PdAl (space group P213, cubic), 0.2 at.% excess Al | RPBE + transition-state theory with r2SCAN vibrations (remark: the same calculation in r2SCAN missed its lab check on diffusion in compounds) | Arrhenius activation energy at 300 °C of the net-transport (not tracer) diffusivity of Pd 2.51 eV | log10 of the net-transport (not tracer) diffusivity of Pd in cm²/s at 100 °C -35.8 | log10 of the net-transport (not tracer) diffusivity of Pd in cm²/s at 300 °C -23.9 | log10 of the net-transport (not tracer) diffusivity of Pd in cm²/s at 400 °C -20.7